Calculated properties

- Co3AuN (cobalt gold nitride) (space group No. 221): DFT (PBEsol) D(E) averaged from about 0.4 eV below to about 0.4 eV above EF 1.071 states/eV per atom, spin polarization near the Fermi level -65.85 %, largest atomic spin magnetic moment 1.365 μB, MCA energy (positive for easy-axis anisotropy) 0.000 meV atom⁻¹, uniaxial magnetocrystalline anisotropy constant Ku (positive for easy axis) 0.000 MJ/m³, element-resolved orbital moment for the most magnetic element 0.027 μB